crystal  space group  system  functional  remark  result
CaZnSi2N4  I-4  -  r2SCAN  doubtful  directionally averaged hole effective mass (harmonic mean) 3.026 mₑ
rhombohedral YNi₄GaAl₂ (112̄0)  R3̄m  8.0-Å-thick slab  optPBE-vdW  -  mean density of states in a window of roughly ±0.2 eV centred on E_F 0.607 states/eV per atom
Zr3S4Se2  P-3m1  Te substituting for Se, 1 in 14  PBEsol0  -  calculated widest band gap in the vicinity of the Fermi level 1.675 eV; calculated energy separation between the highest filled and lowest empty states 1.675 eV
6R-TaS₂  -  Se_Ta defect (site 2 of 2), substitution level 1/8  r2SCAN+D3(BJ)  -  a 3.380 Å; unit cell dimension c 35.75 Å; avg. dopant–NN distance (6 neighbors) 2.547 Å; relative change in mean atomic volume 2.558 %